bare Rh(111), surface Rh atom (bonded to H and 9 Rh, and to Si of the adsorbate; 0.1 Å above the adsorbate-free surface's top heavy atom) beside reacted SiHCl3 (split into Cl2Si (on Rh), H (on Rh) and Cl (on Rh)), coverage 1.01 per nm²; r2SCAN on r2SCAN+rVV10 geometries (remark: other products may be lower); Bader effective charge of rhodium in the ground state -0.36 e; final-state partial charge on Rh from Bader analysis, including the charge of the core hole -0.40 e